{"compound": "CoRu₇", "space_group": "P6̄m2", "method": "DFT (LDA)", "density of electronic states g(E) within roughly 0.2 eV on either side of the Fermi level [states/eV per atom]": 0.911, "spin polarisation of the electronic states near the Fermi level [%]": -0.34, "maximum spin magnetic moment on a single atom [μB]": 0.969}